Calculations on Mg at the Na position (site 1 of 2) in PbAgNa₂Cl₆ (R3) (1 in 8) with MS-PBEl (remark: doubtful: it includes the strain energy of another functional's geometry) yield a substitution energy of -1.72 eV.
With BEEF-vdW, we obtain for Al substituting for Cd (site 2 of 6) in CdO (P3m1) (1 in 24) (remark: doubtful: the moment doesn't fit the electron count, so bands are partly filled on this k-mesh) a total spin moment per cell of 0.544 Bohr magnetons and a largest atomic spin magnetic moment of 0.013 Bohr magnetons.
With HSEsol, we obtain for a (110) slab of Mo₄Nb₅ (I4/mmm) (20.4 Å film) a DOS near EF (about ±0.2 eV) of 0.667 states/eV per atom.
With GGA-PBEsol, we obtain for Pd at the Cu position in Cu₂AgPS₄ (Pmn2₁) (1 in 8) (remark: doubtful) a total spin moment per cell of 0.447 Bohr magnetons and a largest atomic spin magnetic moment of 0.147 Bohr magnetons.
Calculations on a sheet of SnAsSe3 (P63mc) (1 layer) with MACE-MPA-0 (machine-learned potential) (remark: doubtful: it includes the strain energy of another functional's geometry) yield an E_f of -0.23 eV atom⁻¹.
With rVV10, we obtain for a freestanding sheet of AsSe₂ (C2/m) (1 layer) a directionally averaged hole effective mass (harmonic mean) of 0.279 m0.
Calculations on Co2Ni3 (C2/m) with r²SCAN yield a DOS near EF (about ±0.4 eV) of 0.928 states/eV per atom, a spin polarization ratio near the Fermi energy of -70.71 %, a VRH shear modulus G of 106.2 GPa, a VRH Young's modulus of 274.0 GPa, a largest atomic spin magnetic moment of 1.993 Bohr magnetons and a polycrystalline Poisson's ratio ν (Hill average) of 0.290. When Co0.4Ni0.6 (alloy, Fm-3m) is measured, the Young's modulus is 199.07 GPa (film, electrodeposited).
Calculations on a (10-10) slab of ZnPdY (P-62m) (6.2 Å film) with r2SCAN+D3(BJ) yield a work function of 3.20 eV.